Relaxed structures from a DFT study of interstitial Hf at the perfect 60° dislocation in Si (Fd-3m)

They can include metastable forms and reference structures, such as a clean host or a free molecule. Learned potentials proposed many of the starting structures, and made any amorphous part.

The defect in the dipole's cell (HfSi576), relaxed in r2SCAN:
577
Lattice="18.2425 -18.9558 -1.0481 21.6862 18.9558 0.6063 0 0 15.3992" pbc="T T T"
Si 23.814 -0.404 -0.189
Si 25.971 0.429 -0.187
Si 17.605 -2.758 -0.063
Si 19.842 -16.198 0.014
Si 22.119 -15.404 0.024
Si 20.029 -6.721 0.049
Si 22.235 -5.928 0.046
Si 15.459 -3.595 0.006
Si 22.034 -3.565 -0.025
Si 28.801 -3.425 -0.009
Si 24.223 -2.746 0.01
Si 15.547 -15.389 0.07
Si 15.662 -13.051 0.14
Si 22.271 -13.04 0.071
Si 24.538 -12.284 0.11
Si 17.862 -12.232 0.09
Si 17.889 -9.879 0.108
Si 24.567 -9.897 0.104
Si 20.096 -9.081 0.081
Si 13.49 -6.833 0.145
Si 26.781 -6.699 0.109
Si 15.63 -5.948 0.086
Si 29.002 -5.817 0.145
Si 11.291 -3.182 0.141
Si 13.536 -9.15 0.177
Si 26.813 -9.106 0.159
Si 11.338 -9.879 0.345
Si 10.89 -0.933 0.329
Si 31.852 -2.479 0.391
Si 9.122 -6.147 0.482
Si 38.834 -0.418 0.524
Si 32.44 -0.224 0.481
Si 34.659 0.5 0.52
Si 6.909 -6.792 0.604
Si 9.138 -3.86 0.587
Si 35.027 2.806 0.745
Si 4.994 -2.748 0.756
Si 30.797 3.852 0.929
Si 33.03 6.771 0.887
Si 5.441 -0.412 0.969
Si 7.713 0.312 1.036
Si 1.172 0.418 0.98
Si 30.813 6.136 1.01
Si 8.404 2.621 1.132
Si 28.595 9.857 1.141
Si 29.096 0.864 1.184
Si 28.656 3.12 1.338
Si 10.841 3.295 1.34
Si 10.838 5.748 1.292
Si 26.447 6.788 1.325
Si 13.078 9.071 1.307
Si 26.401 9.112 1.301
Si 24.303 13.062 1.35
Si 17.672 5.918 1.431
Si 24.298 5.924 1.391
Si 13.088 6.644 1.355
Si 19.885 6.711 1.43
Si 19.833 9.075 1.401
Si 15.335 9.87 1.371
Si 22.046 9.875 1.376
Si 22.095 12.235 1.397
Si 15.387 12.267 1.368
Si 17.667 13.027 1.416
Si 24.464 15.415 1.421
Si 15.616 2.731 1.493
Si 22.305 2.747 1.539
Si 17.825 3.552 1.512
Si 24.461 3.57 1.471
Si 17.894 15.391 1.495
Si 20.163 16.197 1.492
Si 13.967 -0.454 1.673
Si 20.528 -0.41 1.722
Si 27.195 -0.317 1.749
Si 16.104 0.394 1.66
Si 22.709 0.407 1.73
Si 18.719 -3.567 1.884
Si 25.496 -3.509 1.941
Si 14.362 -2.805 1.925
Si 20.894 -2.76 1.877
Si 16.551 -16.227 1.978
Si 18.781 -15.392 1.951
Si 18.938 -13.033 2.005
Si 21.173 -12.235 1.998
Si 21.212 -9.869 2.006
Si 16.791 -9.093 2.039
Si 23.446 -9.084 2.02
Si 16.724 -6.742 2.013
Si 23.397 -6.704 1.982
Si 18.905 -5.926 1.967
Si 25.628 -5.893 2.015
Si 12.354 -3.909 2.045
Si 27.733 -2.642 1.951
Si 14.586 -12.254 2.073
Si 14.609 -9.92 2.099
Si 27.962 -9.919 2.103
Si 30.196 -6.603 2.108
Si 12.427 -6.191 2.123
Si 32.498 -5.87 2.228
Si 10.232 -9.165 2.309
Si 32.708 -3.489 2.325
Si 31.238 0.714 2.273
Si 10.223 -6.865 2.368
Si 35.034 -2.751 2.366
Si 8.122 -2.953 2.547
Si 35.549 -0.417 2.453
Si 37.809 0.392 2.466
Si 5.862 -5.97 2.552
Si 5.938 -3.642 2.648
Si 33.985 3.628 2.685
Si 10.843 -0.899 2.773
Si 31.781 2.942 2.777
Si 34.066 5.955 2.784
Si 2.21 -0.398 2.905
Si 4.492 0.406 2.941
Si 8.566 -0.67 2.957
Si 4.965 2.743 2.997
Si 29.716 6.826 2.985
Si 29.694 9.128 3.04
Si 7.306 3.467 3.06
Si 7.42 5.857 3.092
Si 27.556 6.027 3.238
Si 9.706 6.603 3.194
Si 11.948 9.917 3.208
Si 25.312 9.919 3.222
Si 12.146 2.63 3.32
Si 14.28 5.886 3.302
Si 16.515 6.7 3.342
Si 23.192 6.721 3.316
Si 16.476 9.081 3.306
Si 23.136 9.076 3.293
Si 18.718 9.862 3.326
Si 18.772 12.231 3.338
Si 25.345 12.248 3.258
Si 21.016 13.029 3.334
Si 25.561 2.783 3.414
Si 14.391 3.502 3.381
Si 21.172 3.56 3.445
Si 27.653 3.698 3.366
Si 21.005 5.917 3.361
Si 21.218 15.388 3.404
Si 23.454 16.219 3.38
Si 12.682 0.31 3.501
Si 18.987 2.753 3.459
Si 17.211 -0.418 3.627
Si 19.375 0.406 3.618
Si 23.919 -0.396 3.675
Si 26.095 0.473 3.677
Si 22.076 -3.556 3.812
Si 17.606 -2.763 3.796
Si 24.289 -2.746 3.833
Si 19.841 -16.193 3.865
Si 15.488 -15.425 3.907
Si 22.118 -15.391 3.873
Si 22.277 -13.026 3.921
Si 17.847 -12.248 3.938
Si 20.094 -9.084 3.929
Si 20.033 -6.719 3.895
Si 15.627 -5.954 3.942
Si 22.244 -5.923 3.894
Si 15.465 -3.599 3.853
Si 29.071 -3.315 3.947
Si 11.213 -3 3.854
Si 15.639 -13.073 3.978
Si 24.547 -12.263 3.957
Si 17.884 -9.888 3.956
Si 24.587 -9.871 3.953
Si 26.841 -9.072 4.01
Si 26.824 -6.648 3.962
Si 29.076 -5.759 4.02
Si 13.539 -9.182 4.057
Si 13.502 -6.872 4.051
Si 11.334 -9.904 4.202
Si 31.509 -2.635 4.192
Si 32.099 -0.307 4.217
Si 9.13 -6.099 4.32
Si 34.437 0.417 4.335
Si 6.918 -6.762 4.447
Si 9.131 -3.801 4.411
Si 38.834 -0.425 4.377
Si 5.025 -2.75 4.624
Si 34.949 2.74 4.572
Si 33.018 6.745 4.744
Si 1.156 0.422 4.824
Si 30.812 3.781 4.778
Si 5.546 -0.424 4.862
Si 30.806 6.079 4.868
Si 7.887 0.29 4.976
Si 8.439 2.627 4.994
Si 28.597 9.885 4.988
Si 10.845 5.754 5.147
Si 26.43 6.84 5.129
Si 26.395 9.153 5.126
Si 10.857 3.304 5.199
Si 24.297 5.935 5.237
Si 13.093 6.648 5.206
Si 13.078 9.076 5.157
Si 15.336 9.874 5.22
Si 22.048 9.873 5.227
Si 22.098 12.234 5.25
Si 15.38 12.268 5.216
Si 24.31 13.054 5.21
Si 15.605 2.733 5.339
Si 28.73 2.963 5.321
Si 24.449 3.58 5.326
Si 17.669 5.915 5.282
Si 19.884 6.709 5.283
Si 19.833 9.074 5.253
Si 17.661 13.025 5.263
Si 17.863 15.39 5.331
Si 24.487 15.411 5.287
Si 20.142 16.191 5.334
Si 22.298 2.753 5.381
Si 17.821 3.547 5.362
Si 13.834 -0.498 5.495
Si 15.999 0.384 5.494
Si 22.707 0.41 5.543
Si 20.54 -0.411 5.551
Si 18.733 -3.57 5.728
Si 20.912 -2.76 5.711
Si 27.247 -0.327 5.676
Si 16.526 -16.229 5.817
Si 18.766 -15.398 5.798
Si 21.169 -12.237 5.848
Si 23.402 -6.704 5.831
Si 18.913 -5.928 5.815
Si 12.277 -3.74 5.808
Si 25.52 -3.509 5.783
Si 14.358 -2.808 5.762
Si 27.775 -2.647 5.84
Si 18.932 -13.038 5.854
Si 14.598 -12.275 5.927
Si 21.212 -9.87 5.855
Si 16.794 -9.094 5.888
Si 23.449 -9.083 5.87
Si 16.732 -6.74 5.861
Si 12.377 -6.064 5.939
Si 25.637 -5.89 5.868
Si 14.625 -9.95 5.957
Si 27.968 -9.911 5.957
Si 30.216 -6.604 5.978
Si 10.235 -9.147 6.149
Si 32.507 -5.864 6.089
Si 32.639 -3.475 6.132
Si 10.213 -6.844 6.207
Si 34.995 -2.749 6.199
Si 31.388 0.649 6.226
Si 35.487 -0.416 6.258
Si 37.772 0.391 6.293
Si 5.88 -5.964 6.41
Si 8.188 -2.952 6.421
Si 29.105 0.861 6.406
Si 5.988 -3.633 6.514
Si 34.015 3.623 6.541
Si 31.829 2.931 6.637
Si 34.079 5.949 6.635
Si 2.187 -0.395 6.733
Si 4.452 0.419 6.749
Si 4.964 2.75 6.838
Si 29.71 6.841 6.82
Si 8.773 -0.728 6.915
Si 7.307 3.483 6.9
Si 7.421 5.87 6.937
Si 29.698 9.141 6.879
Si 9.707 6.612 7.043
Si 27.583 3.873 7.129
Si 27.507 6.157 7.057
Si 23.141 9.078 7.145
Si 11.955 9.916 7.066
Si 25.327 9.899 7.086
Si 25.362 12.237 7.116
Si 12.15 2.598 7.179
Si 14.388 3.493 7.234
Si 14.276 5.88 7.154
Si 21.012 5.916 7.212
Si 16.511 6.696 7.193
Si 23.199 6.725 7.167
Si 16.472 9.077 7.156
Si 18.713 9.862 7.176
Si 18.764 12.23 7.188
Si 21.008 13.026 7.182
Si 21.201 15.385 7.244
Si 23.435 16.222 7.218
Si 18.989 2.753 7.308
Si 25.562 2.787 7.252
Si 21.175 3.556 7.296
Si 17.208 -0.414 7.44
Si 12.748 0.284 7.425
Si 19.384 0.405 7.446
Si 23.812 -0.403 7.509
Si 25.955 0.438 7.5
Si 22.072 -3.561 7.65
Si 17.596 -2.758 7.628
Si 19.838 -16.198 7.711
Si 22.12 -15.399 7.722
Si 20.032 -6.722 7.745
Si 22.241 -5.926 7.741
Si 15.453 -3.596 7.701
Si 24.277 -2.743 7.665
Si 15.5 -15.429 7.77
Si 15.643 -13.079 7.836
Si 22.278 -13.031 7.77
Si 24.549 -12.268 7.809
Si 17.847 -12.247 7.789
Si 17.884 -9.889 7.805
Si 24.588 -9.873 7.805
Si 20.093 -9.085 7.779
Si 13.488 -6.834 7.844
Si 26.827 -6.646 7.816
Si 15.626 -5.949 7.784
Si 29.064 -3.304 7.849
Si 11.291 -3.181 7.842
Si 13.534 -9.152 7.874
Si 26.842 -9.071 7.863
Si 29.08 -5.754 7.882
Si 11.336 -9.884 8.043
Si 10.892 -0.932 8.03
Si 31.52 -2.628 8.057
Si 32.251 -0.33 8.145
Si 9.122 -6.144 8.183
Si 38.815 -0.421 8.216
Si 34.525 0.401 8.225
Si 6.909 -6.791 8.306
Si 9.139 -3.859 8.29
Si 34.969 2.734 8.431
Si 5 -2.748 8.454
Si 30.808 3.829 8.597
Si 33.027 6.767 8.581
Si 5.446 -0.412 8.668
Si 7.717 0.312 8.736
Si 1.163 0.415 8.676
Si 30.814 6.116 8.703
Si 8.407 2.622 8.832
Si 28.594 9.858 8.842
Si 29.058 0.885 8.859
Si 28.654 3.136 9.03
Si 10.842 3.296 9.039
Si 10.839 5.75 8.993
Si 26.44 6.802 9.035
Si 13.077 9.073 9.014
Si 26.398 9.122 9.008
Si 24.303 13.06 9.049
Si 17.671 5.92 9.13
Si 24.295 5.929 9.094
Si 13.09 6.645 9.057
Si 19.885 6.711 9.129
Si 19.832 9.075 9.1
Si 15.336 9.869 9.074
Si 22.046 9.874 9.075
Si 22.094 12.233 9.095
Si 15.383 12.263 9.072
Si 17.66 13.027 9.117
Si 24.472 15.413 9.118
Si 15.616 2.731 9.191
Si 22.303 2.748 9.237
Si 17.824 3.553 9.211
Si 24.457 3.577 9.171
Si 17.852 15.396 9.165
Si 20.137 16.193 9.177
Si 13.968 -0.454 9.372
Si 20.522 -0.409 9.418
Si 27.173 -0.301 9.447
Si 16.105 0.394 9.358
Si 22.701 0.407 9.423
Si 20.89 -2.761 9.542
Si 18.777 -15.392 9.647
Si 18.716 -3.569 9.564
Si 25.487 -3.506 9.618
Si 14.362 -2.806 9.624
Si 16.546 -16.228 9.672
Si 18.937 -13.033 9.702
Si 21.172 -12.235 9.695
Si 21.212 -9.869 9.703
Si 16.788 -9.097 9.735
Si 23.447 -9.082 9.719
Si 16.721 -6.744 9.708
Si 23.399 -6.704 9.677
Si 18.902 -5.928 9.66
Si 25.63 -5.888 9.715
Si 12.354 -3.91 9.746
Si 27.711 -2.62 9.701
Si 14.582 -12.26 9.769
Si 14.606 -9.925 9.795
Si 27.963 -9.919 9.809
Si 30.2 -6.605 9.844
Si 12.426 -6.192 9.822
Si 32.689 -3.514 9.941
Si 10.231 -9.168 10.006
Si 32.502 -5.891 9.953
Si 31.199 0.693 9.975
Si 10.222 -6.867 10.067
Si 35.022 -2.751 10.056
Si 35.53 -0.42 10.147
Si 8.123 -2.952 10.249
Si 37.796 0.393 10.16
Si 5.862 -5.968 10.253
Si 5.939 -3.641 10.35
Si 33.98 3.615 10.374
Si 10.845 -0.9 10.475
Si 31.779 2.92 10.456
Si 34.062 5.944 10.475
Si 2.211 -0.399 10.597
Si 4.493 0.406 10.635
Si 8.569 -0.67 10.657
Si 4.966 2.744 10.693
Si 29.716 6.815 10.676
Si 29.695 9.12 10.738
Si 7.307 3.467 10.758
Si 7.42 5.858 10.791
Si 27.554 6.027 10.942
Si 9.706 6.603 10.895
Si 11.948 9.914 10.921
Si 25.309 9.923 10.928
Si 12.147 2.628 11.02
Si 14.282 5.883 11.003
Si 16.516 6.699 11.044
Si 23.189 6.723 11.017
Si 16.476 9.081 11.01
Si 23.134 9.077 10.994
Si 18.717 9.862 11.026
Si 18.771 12.231 11.038
Si 25.343 12.251 10.961
Si 21.015 13.028 11.032
Si 25.555 2.785 11.115
Si 14.392 3.5 11.081
Si 21.17 3.559 11.144
Si 27.651 3.695 11.057
Si 21.003 5.917 11.061
Si 21.214 15.388 11.085
Si 23.452 16.218 11.069
Si 12.685 0.309 11.201
Si 18.985 2.752 11.158
Si 17.21 -0.42 11.326
Si 19.373 0.404 11.318
Si 23.899 -0.393 11.374
Si 26.079 0.474 11.372
Si 15.47 -3.602 11.549
Si 22.027 -3.562 11.483
Si 17.613 -2.765 11.488
Si 24.218 -2.749 11.483
Si 19.844 -16.193 11.558
Si 15.512 -15.403 11.608
Si 22.118 -15.394 11.569
Si 22.273 -13.031 11.618
Si 17.853 -12.24 11.636
Si 20.092 -9.084 11.625
Si 20.026 -6.722 11.589
Si 15.627 -5.957 11.639
Si 22.232 -5.926 11.584
Si 11.215 -3.001 11.556
Si 15.648 -13.058 11.675
Si 24.54 -12.273 11.656
Si 17.884 -9.885 11.653
Si 24.575 -9.886 11.653
Si 26.823 -9.089 11.713
Si 13.501 -6.877 11.749
Si 26.803 -6.672 11.662
Si 29.029 -5.762 11.734
Si 28.859 -3.351 11.709
Si 13.536 -9.187 11.754
Si 11.33 -9.912 11.898
Si 31.811 -2.604 11.914
Si 32.214 -0.254 11.908
Si 9.131 -6.1 12.019
Si 6.918 -6.764 12.146
Si 9.132 -3.801 12.113
Si 38.845 -0.425 12.061
Si 34.509 0.47 12.06
Si 5.019 -2.749 12.322
Si 34.978 2.78 12.271
Si 33.014 6.733 12.436
Si 1.161 0.424 12.514
Si 30.809 3.759 12.456
Si 5.544 -0.424 12.559
Si 30.799 6.066 12.564
Si 7.885 0.29 12.674
Si 8.438 2.627 12.692
Si 28.597 9.882 12.685
Si 10.845 5.751 12.847
Si 26.43 6.837 12.832
Si 26.395 9.151 12.829
Si 10.856 3.302 12.898
Si 24.295 5.935 12.938
Si 13.093 6.643 12.907
Si 13.08 9.068 12.861
Si 15.335 9.87 12.928
Si 22.047 9.875 12.928
Si 22.097 12.236 12.949
Si 15.387 12.265 12.934
Si 24.308 13.058 12.911
Si 15.606 2.73 13.04
Si 28.737 2.917 12.999
Si 24.446 3.58 13.026
Si 17.669 5.913 12.982
Si 19.883 6.708 12.983
Si 19.833 9.073 12.953
Si 17.667 13.022 12.967
Si 17.887 15.386 13.009
Si 24.48 15.414 12.983
Si 20.156 16.192 13.017
Si 22.295 2.753 13.082
Si 17.821 3.545 13.063
Si 13.835 -0.5 13.195
Si 16 0.381 13.194
Si 22.7 0.41 13.247
Si 20.535 -0.412 13.254
Si 18.731 -3.57 13.428
Si 20.907 -2.761 13.41
Si 27.222 -0.379 13.368
Si 16.55 -16.215 13.515
Si 18.782 -15.392 13.495
Si 21.169 -12.241 13.547
Si 23.372 -6.722 13.527
Si 18.914 -5.928 13.514
Si 12.282 -3.742 13.508
Si 25.285 -3.549 13.468
Si 14.365 -2.81 13.462
Si 27.473 -2.767 13.497
Si 18.935 -13.034 13.552
Si 14.602 -12.271 13.626
Si 21.202 -9.876 13.554
Si 16.796 -9.093 13.587
Si 23.435 -9.098 13.568
Si 16.732 -6.739 13.561
Si 12.378 -6.067 13.638
Si 25.597 -5.917 13.561
Si 14.624 -9.946 13.656
Si 27.963 -9.917 13.655
Si 30.209 -6.6 13.667
Si 10.235 -9.152 13.846
Si 32.511 -5.841 13.796
Hf 30.259 -1.805 13.79
Si 10.213 -6.848 13.906
Si 32.864 -3.464 13.866
Si 35.127 -2.732 13.912
Si 31.48 0.707 13.935
Si 35.563 -0.392 13.962
Si 37.822 0.403 13.989
Si 5.879 -5.963 14.108
Si 8.184 -2.952 14.121
Si 5.982 -3.632 14.212
Si 29.116 0.813 14.151
Si 34.032 3.635 14.246
Si 34.076 5.961 14.335
Si 2.184 -0.393 14.43
Si 4.449 0.418 14.447
Si 31.821 3.001 14.357
Si 4.963 2.749 14.536
Si 29.71 6.834 14.516
Si 8.769 -0.728 14.614
Si 7.305 3.482 14.599
Si 7.418 5.867 14.636
Si 29.697 9.137 14.576
Si 27.515 6.126 14.747
Si 9.706 6.609 14.742
Si 27.596 3.831 14.821
Si 23.14 9.079 14.845
Si 11.953 9.919 14.761
Si 25.327 9.9 14.785
Si 25.361 12.239 14.815
Si 12.148 2.597 14.878
Si 25.56 2.776 14.947
Si 14.388 3.49 14.935
Si 14.277 5.876 14.855
Si 21.011 5.916 14.912
Si 16.512 6.693 14.894
Si 23.198 6.725 14.868
Si 16.474 9.073 14.858
Si 18.714 9.86 14.876
Si 18.77 12.228 14.889
Si 21.01 13.028 14.882
Si 21.198 15.388 14.941
Si 23.431 16.225 14.916
Si 18.989 2.751 15.009
Si 21.175 3.556 14.998
Si 17.208 -0.415 15.143
Si 12.746 0.282 15.124
Si 19.384 0.403 15.15
